- SrCa2Sb2 in P-3m1, #164: HSEsol calculated VBM–CBM gap 1.65 eV
- BiGeTe3 in R-3, #148: rev-vdW-DF2 formation energy from the elements -0.14 eV/atom
- Er2Au in Pnma: r2SCAN meta-GGA (remark: 4f moments left out) net spin moment 0.00 Bohr magnetons per atom
- Sc5Si6 in Cmmm, (010) surface: r2SCAN meta-GGA DFT-r2SCAN adsorption energy of atomic oxygen -1.853 eV
- Lu2FeAl3 in R-3m, #166, (11-23) surface: r2SCAN meta-GGA electron work function 3.76 eV
- Ag in Fm-3m, (111) surface: the study of adsorption in BEEF-vdW (on RPBE's structures) σ_BEEF-vdW(ΔE_ads(O)) 0.23 eV, BEEF-vdW ensemble standard deviation of the OOH adsorption energy 0.30 eV, Bayesian error estimate (BEEF-vdW) for the difference in oxygen and OOH adsorption energies 0.14 eV
- MgNb18Ga11 in C2: r2SCAN meta-GGA shear modulus G 102 GPa, elastic modulus (E) 255 GPa
- Na2SiO3 in Cmc21, #36: r2SCAN meta-GGA crystallographic density Dx 2.65 g cm⁻³, E_hull (compound itself excluded from the hull) -46 meV/atom, cohesive energy 5.11 eV/atom [measured: density = 2.614 g/cm³]